First-principles data

In$_2$O$_3$ in the amorphous phase, O atom (bonded to 4 In at 2.10 to 2.30 Å), pristine structure from quench run 6 by r2SCAN (remark: such values missed their lab check; a learned potential made the glass) -> ¹⁷O quadrupole coupling constant (C_Q) 2.48 MHz, η$_Q$ 0.65
amorphous InGaZnO$_4$ with a low mass density of 5.24 g cm⁻³, O atom (bonded to 1 In, 1 Ga and 1 Zn; 3.13 Å from the defect) at an O vacancy with one H 2.8 Å away (charge -1; as H on metal; the missing O was bonded to 2 Ga and 2 Zn; the metals nearest to the vacant site are Ga at 1.5 Å, Ga at 1.6 Å, Zn at 2.5 Å, Zn at 2.8 Å and Ga at 3.6 Å) by HSE06 on r²SCAN geometries (remark: such values missed their lab check; a learned potential made the glass; metals trap two of the electrons, and in HSE06 such forms are almost never as stable as charge +1) -> ¹⁷O quadrupole coupling constant (C_Q) -5.82 MHz